4H-ZnS (space group P6$_{3}$mc, no. 186), Pb$_{Zn}$ defect (site 1 of 2), 1 in 16 | r2SCAN | substitutional energy: 2.28 eV
CdSiSb$_{2}$, slab cut parallel to the (110) plane, about 9 Å thick (on the ordered crystal's own axes), with As for the outermost Sb | SG4 | ionization potential (IP): 4.74 eV
Al$_{6}$Ga$_{2}$Sr (space group P4/mmm, no. 123), Si$_{Al}$ defect (site 2 of 3), 1 in 24 | MACE-MPA-0 (machine-learned potential) | substitutional energy: 0.47 eV
Mg2Ni10AsP3 (space group C2) | HSE06 | average DOS within approximately ±0.4 eV of the Fermi level: 0.371 states/eV per atom | mixing enthalpy with respect to Immm MgNi$_{5}$P$_{2}$ and Immm MgNi$_{5}$As$_{2}$: 3.132 meV/atom
SnRh$_{2}$Cr (space group P4/mmm, no. 123), Pt$_{Rh}$ defect, 1 in 16 | N12 | average DOS within approximately ±0.4 eV of the Fermi level: 0.780 states/eV per atom | spin polarization ratio near the Fermi energy: 48.69 % | net spin magnetisation per cell: 28.05 μB | largest atomic spin magnetic moment: 3.016 μB
Cs2Zn3S4 (space group Ibam), Ga substituting for Zn (site 2 of 2), 1 in 12 | r²SCAN+rVV10 | calculated largest eigenvalue gap in the neighborhood of the Fermi level: 1.881 eV | calculated highest occupied to lowest unoccupied eigenvalue gap: 0.501 eV
stannite Cu2CdGeSe4 (space group I-42m), Ti substituting for Ge, 1 in 4 | r2SCAN | a-axis length: 5.776 angstrom | cell length c: 11.10 angstrom | mean dopant–neighbour distance over the 4 closest atoms: 2.416 angstrom | relative change in mean atomic volume: 0.228 %
TiRh2 (space group Pnma), (010) surface, 8.2 Å film | HSE12s | electron work function: 4.24 eV
cubic AlLiK$_{2}$H$_{6}$, Co$_{Li}$ defect, 1 in 4 | optB88-vdW (remark: doubtful) | calculated largest eigenvalue gap in the neighborhood of the Fermi level: 0.830 eV
HgCdMg$_{2}$Se$_{4}$(010) surface (space group Cm, no. 8), 4.3 Å film | LDA | calculated lowest direct band-gap energy E$_{dir}$: 2.231 eV
SnGe$_{3}$Si$_{9}$C (space group Cm, no. 8) | LDA | average DOS within approximately ±0.4 eV of the Fermi level: 0.075 states/eV per atom
MgCu2SiS2Se2 (space group Fmm2), (110) surface, 13.8 Å film | HSE06 | conduction band minimum below the vacuum level: 4.06 eV